DFT results

At the HSE06 level, the Si_Al–Va_N complex in AlN (in its lowest form at each charge) (remark: not checked against measurements) shows a minimum principal component of the elastic dipole tensor, charge state -1, Fermi level at the valence band maximum (positive for expansion) of -7.7 eV, an intermediate principal double-force moment of the defect (elastic dipole, positive = expansive), charge -1, Fermi level at the top of the valence band of 0.2 eV and a largest elastic dipole eigenvalue at charge -1, Fermi energy at the valence-band maximum (positive if the lattice expands) of 3.3 eV.

At the PBEsol level, the band of the bend of OH bonded to Si (mixed with the motion of the slab's own bonds; Si-O stretch of OH bonded to Si; the higher in wavenumber of 2 such; 3 modes per cell) at the reacting site before the step O-H* + Mo(NtBu)2(NMe2)2 → O-Mo(NtBu)2(NMe2)* + HNMe2 on α-cristobalite SiO2(101) with 4.9 single silanols per nm² (1.6 nm² cell) (remark: not checked against measurements; rough, from few k-points) shows an IR intensity per cell summed over both in-plane directions of 260 km/mol.

According to ωB97M-V//ωB97X-D3(BJ), gaseous Ga(NEt2)3 (name: tris(diethylamido)gallium) has a N 2p contribution to the orbital from which the electron is removed in vertical ionisation of 76 %, a H 1s contribution to the orbital from which the electron is removed in vertical ionisation of 12 %, a C 2p contribution to the orbital from which the electron is removed in vertical ionisation of 8 % and a root-mean-square radius of the orbital emptied on vertical ionisation of 2.1 angstrom.

At the ωB97M-V//ωB97X-D3(BJ) level, the gas-phase dissociative ionization e⁻ + AlF(OH) → AlF + OH⁺ + 2 e⁻ (remark: not checked against measurements) shows a thermochemical threshold at 0 K of 16.06 eV.

At the DD-PBE0 level, N on O's site in amorphous In-Ga-Zn oxide (In:Ga:Zn = 5:1:6) (at an O site originally bonded to Zn at 1.91 Å, Zn at 1.93 Å, Zn at 1.94 Å, Zn at 1.98 Å, Fermi level at the conduction band minimum, against ½N2 and ½O2) (remark: a learned potential made the glass; not checked against measurements, and a related check on crystals missed; a single hole may be bound too weakly; one site in one model) shows a formation energy of the defect in the 0 charge state of 5.07 eV.

At the r2SCAN+rVV10 level, Si_In point defect in suspended monolayer InSe (remark: a shallow level, mostly set by the cell's size; depends on the cell's size; such values missed their lab check) shows a (+/0) level relative to the valence band maximum of 1.68 eV, a (+/0) level's depth below the conduction band minimum of 0.39 eV and a (+1/0) transition level referenced to vacuum of -4.59 eV.

At the LAK with a full core hole on r2SCAN geometries level, an O atom (neighbours Zn at 1.93 Å (which has 4 O), Zn at 1.99 Å (4 O), Ga at 2.06 Å (5 O), In at 2.12 Å (6 O)) in a-In–Ga–Zn–O with cation ratio In:Ga:Zn = 1:3:6 (defect-free, quenched sample 4, 1 eV broadening, energy scale calibrated to ZnO's measured peak) (remark: not checked against measurements; a learned potential made the glass) shows an O K-edge σ_abs at peak 1 of 3 of 0.97 Mb, an O K-edge XANES peak height (absolute cross section, 2nd of 3 peaks) of 0.86 Mb and an O K-edge absorption cross section at the 3rd of 3 peaks of 0.73 Mb.

According to r2SCAN, an O atom (bonded to 2 In and 2 Ga at 1.97 to 2.22 Å) in amorphous indium-gallium oxide (1:5 In:Ga) (defect-free, quenched sample 2) (remark: such values missed their lab check; a learned potential made the glass) has a nuclear quadrupole coupling constant C_Q of ¹⁷O of 1.77 MHz and an electric field gradient asymmetry parameter of 0.78.

According to unimolecular rate theory on PBE0-D3(BJ), gaseous Al(C2H5)2(EtCp) (10 Pa in 100 Pa of N2) (remark: the same calculation in ωB97M-V missed its lab check on main-group rates) has a common logarithm of the total one-step unimolecular decomposition rate constant, in s⁻¹, at 100 °C of -9.2, a common logarithm of the total one-step unimolecular decomposition rate constant, in s⁻¹, at 200 °C of -4.5, a common logarithm of the total one-step unimolecular decomposition rate constant, in s⁻¹, at 300 °C of -1.4, a common logarithm of the total one-step unimolecular decomposition rate constant, in s⁻¹, at 400 °C of 0.8 and a T(k_tot = 0.01 s⁻¹) for one-step unimolecular decomposition of 275 °C.

At the ωB97M-V//ωB97X-D3(BJ) level, the gas-phase dissociation SiH3(CH2SiMe3)⁺ → SiH3⁺ + CH2SiMe3 (remark: not checked against measurements) shows an energy change on dissociation at 0 K of 2.58 eV.

According to HSE06, an O vacancy in a stack of monoclinic ZrO2(010) between TiN(001) electrodes with 5.5 more O per nm² (2.0 Å from the electrode's outer plane at interface 2, at a site bonded to 1 Ti + 2 Zr, 9.2×10¹³ per cm²) (remark: one site in one model; the defect moves or rebonds away from this site) has a ΔN_Bader of the electrode due to the defect (positive for electrons gained) of 1.02.

At the LAK ΔSCF on r2SCAN geometries level, an In atom (neighbours O at 2.11, 2.13, 2.14, 2.17 and 2.30 Å; nearest metal Ga at 3.04 Å) in a-In–Ga–Zn–O with cation ratio In:Ga:Zn = 2:2:1 (defect-free, quenched sample 8) (remark: not checked against measurements; a learned potential made the glass) shows a ΔEB(In 3d) with respect to the pristine-film In average of 0.51 eV.

At the HSE06-D3(BJ)//r2SCAN+rVV10 level, the reaction Si2H6(g) → SiH3* + SiH3* (dissociative adsorption) at the two atoms of the upper terrace's last dimer (bare Si and bare Si) on otherwise hydrogen-terminated Si(001) 2x1 surface with rebonded SB-type steps (4.73 nm² cell) (remark: not checked against measurements) shows an E_ads of the unreacted molecule (negative = bound) of -0.51 eV and a ΔE_rxn from the separated reactants to the product of -2.71 eV.

According to ωB97M-V//PBE0-D3(BJ), gaseous ReCp(CO)2(PF3) has a ground-state spin multiplicity of 1.

At the transition-state theory on rev-vdW-DF2//r2SCAN+rVV10 level, the reaction AlMe3 → C3H8Al* + H* (by C-H scission; AlMe3 = trimethylaluminium) at a full inhibitor layer of butanethiol (bound by BuSH → C4H9S* + ½ H2; 6.1 per nm²) on bare Cu(111) (1.48 nm² cell, gas at 10 Pa) (remark: not checked against measurements; a structure isn't fully relaxed; from a constrained structure, not a true saddle; includes a rearrangement of the surface; the final products' energy is unknown; the inhibitors move aside, over an unknown barrier; with estimated vibrations) shows a log10(r_net / s⁻¹) per site at 150 °C, competing reactions neglected of -35.5, a log10(r_net / s⁻¹) per site at 250 °C, competing reactions neglected of -28.8 and a log10(r_net / s⁻¹) per site at 350 °C, competing reactions neglected of -24.2.

At the r2SCAN+rVV10//rev-vdW-DF2 level, cyclo-CH2CH2CH2CH2CH2CH_ads at the Mo(110) surface (remark: the same calculation in rev-vdW-DF2 missed its lab check) shows a ΔE_form (ref. CH4(g) and H2(g)) of 3.97 eV.